crystal  symmetry  system  expt.  method  remark  result
chalcopyrite AlLiTe2  -  (102)-oriented surface  -  r2SCAN+rVV10  -  surface energy 0.51 J/m²
VNiNa2F7  Imma  -  -  r2SCAN+U  -  net moment 0.00 μB per atom
NiAuSn  P63/mmc  (10-11) surface, no spin  -  r2SCAN meta-GGA  perhaps lowered by a distortion  surface energy 0.01 J/m²
GaZn2Ti3  Cmmm  -  -  r2SCAN+rVV10  -  largest atomic moment 0.81 μB; magnetisation 0.00 T; size of the spin polarisation at Fermi level 0.00 %; lead of parallel spins over the best other order -9 meV per magnetic atom
Ni6O7  P-1  -  -  r2SCAN meta-GGA  -  shear modulus 89 GPa; Young's modulus 229 GPa
FeMn2V8  C2/m  -  -  r2SCAN meta-GGA  -  energy of formation -0.09 eV per atom
GaInS3  Cmc21  light: 405, lifetime: 1, gap: G0W0, bands: semilocal  -  AMSET (on r2SCAN's bands)  -  mobility of electrons in the cell 168.1 cm²/(V s); mobility of holes in the cell 15.9 cm²/(V s)
α-LiSiON  -  -  -  r2SCAN meta-GGA  -  energy of formation -2.04 eV per atom
GeS  Cmcm  -  GeS (Pnma): cohesive energy 715 kJ/mol (heats of formation); GeS (amorphous): density 3.31 g/cm³ (red-brown form, specific gravity)  r2SCAN+rVV10  -  density 4.33 g/cm³; energy above competing phases 88 meV/atom; cohesive energy 3.78 eV/atom
Ga2Te3  Cc  -  Ga2Te3 (defect zincblende, F-43m): band gap 1.35 eV  HSE06 hybrid DFT  -  computed band gap 1.35 eV
MnF2  Pbcn  (001) surface  -  r2SCAN+U  -  surface energy 0.65 J/m²
TaGa3Pb3Si2O14  P321  -  -  r2SCAN meta-GGA  -  net moment 0.00 μB per atom
NiCu2SiO5  C2/c  -  -  r2SCAN+U  -  computed band gap 0.72 eV
AuGdTe2  P-421m  -  -  HSE06 hybrid DFT  -  computed least direct gap 0.90 eV
ZnKSb  P63/mmc  -  -  r2SCAN meta-GGA  -  net moment 0.00 μB per atom
Al5Ni2Nd3  P4/mbm  -  -  r2SCAN+rVV10  -  density 5.72 g/cm³; energy above competing phases 36 meV/atom; states at Fermi level 0.20 per eV per atom